Simulation summary

CaSr2BaSb2O(100) surface (I4mm, tetragonal) (4.9 Å film) was studied in HSE06, where its CBM depth below vacuum equals 1.57 eV.

Within TM, an isolated sheet of ZrTeS4 is found to have a CBM depth below vacuum of 4.74 eV.

GaZnAg(11-20) surface (P3m1, trigonal) (5.8 Å film) was studied in r2SCAN, where its surface energy γ equals 0.77 J m-2.

Within HSE06, a germanium atom occupying a gallium lattice site in AlGa2ScN4 (Cmmm, orthorhombic) (1 in 8) (remark: doubtful: it includes the strain energy of another functional's geometry) is found to have a ΔE_sub of 1.86 eV.

Within r2SCAN+rVV10, CuCo (R-3m, rhombohedral) is found to have a N(E) within ~0.2 eV of E_F of 0.462 states/eV per atom, a mean Fermi speed of 5.812 10⁵ m/s, a spin polarisation of the electronic states near the Fermi level of -42.44 % and a highest spin moment of any atom of 1.868 μB.

Al6Cu3Co(11-20) surface (P3m1, trigonal) (8.1 Å film) was studied in HISS, where its electron work function equals 4.66 eV.

Zr4CoGa (P4/mcc) was studied in PET-OMat-S (machine-learned potential), where its average volume per atom equals 19.5 Å³ per atom.

Within PBEsol, Sn2Pd3Mg2 (R3m, rhombohedral) is found to have a N(E) within ~0.4 eV of E_F of 0.376 states/eV per atom.

A neutral iridium-on-zinc antisite (site 3 of 4) in Zn6CuIr (Pmm2, orthorhombic) (32-atom cell) was studied in r2SCAN, where its N(E) within ~0.4 eV of E_F equals 0.327 states/eV per atom.

Within HSE06, CdHg3Mg4S2Se6 (Cm) is found to have a formation enthalpy of -0.91 eV atom⁻¹.

VNb2C2(001) surface (C2/m, monoclinic) (5.5 Å film) was studied in v2-sregTM, where its electron work function equals 3.44 eV.

A lithium atom occupying a zinc lattice site (site 1 of 2) in Zn6Cr (I4/mmm, tetragonal) (1 in 24) was studied in PBEsol+DMFT, where its largest lasting magnetic moment of any d shell in the paramagnetic regime equals 2.038 μB and its largest instantaneous d-shell magnetic moment equals 2.730 μB.

TaMo15 (Pm-3m) was studied in HSE06, where its N(E) within ~0.4 eV of E_F equals 0.426 states/eV per atom.

Within HSE06, a titanium atom occupying a vanadium lattice site in A15 PdV3 (Pm-3n, cubic) (1 in 24) is found to have a N(E) within ~0.4 eV of E_F of 0.839 states/eV per atom.

Cu10Zn8InSn (I4/mmm) was studied in r2SCAN+D3(BJ) (remark: doubtful: the cell and its end members may not have kept one structure), where its ΔE_mix vs. P4/mmm Cu5Zn4In and P4/mmm Cu5Zn4Sn equals -1.908 meV/atom.

Within HSE06, NiAs-type IrSb(11-20) surface (8.0 Å film) (remark: doubtful: it includes the strain energy of another functional's geometry) is found to have a surface energy γ of 1.22 J m-2.

A tellurium atom occupying a selenium lattice site in Pd3Se4 (I41/amd, tetragonal) (1 in 16) was studied in r2SCAN+SOC, where its N(E) within ~0.4 eV of E_F equals 0.498 states/eV per atom.

A phosphorus atom occupying an arsenic lattice site (site 3 of 3) in Al6As5Sb (P-4m2, tetragonal) (1 in 20) was studied in RS-DDH, where its calculated largest gap near E_F equals 1.699 eV and its calculated energy of the lowest unoccupied state relative to the highest occupied state equals 1.699 eV.

Within PBEsol, a neutral iridium-on-scandium antisite (next to 6 Ag, 2 Ir and 6 Sc) in Ag5IrSc6 (Immm, orthorhombic) (24-atom cell, from the pure elements) is found to have an energy of formation of -0.41 eV.

An isolated sheet of Ge6SnTe8 (R-3, rhombohedral) (2 layers) was studied in N12, where its calculated lowest direct bandgap equals 0.361 eV.

A ruthenium atom occupying an iron lattice site in GaCo2Fe (Fm-3m, cubic) (1 in 8) was studied in r2SCAN, where its N(E) within ~0.4 eV of E_F equals 0.449 states/eV per atom, its spin polarisation of the electronic states near the Fermi level equals -17.16 %, its total spin magnetic moment of the cell equals 41.11 μB and its highest spin moment of any atom equals 2.976 μB.

The (100) surface of In2Ga3As2Sb3 (Imm2) (8.6 Å film) was studied in vdW-DF-cx, where its CBM depth below vacuum equals 4.00 eV.

The (110) surface of V4Ru3Co (P4/mmm) (10.5 Å film) was studied in optPBE-vdW (remark: doubtful: it includes the strain energy of another functional's geometry), where its surface energy γ equals 2.39 J m-2.

An isolated sheet of Sn2HfS6 (P-31m, trigonal) (2 layers) was studied in r2SCAN+D3(BJ), where its CBM depth below vacuum equals 5.80 eV.